Calculated properties

| crystal | case | theory | remark | isotropic part of the ⁷⁵As hyperfine interaction [MHz] | b(⁷⁵As) (anisotropic hf term, A∥ = a + 2b) [MHz] |
|---|---|---|---|---|---|
| ZB gallium arsenide | substitutional Pt on the Ga site, charge +1, spin 1, about Cs symmetry, nucleus: As with 4 Ga at 2.45 to 2.46 Å, 6.16 Å from the atom with the most spin, mean of 2 alike | HSE06 | the ground state is unsure; sensitive to the k-mesh; the isotropic part lacks core polarization; in a test radical the isotropic part was over 25% off the all-electron value | 19.6 | 4.69 |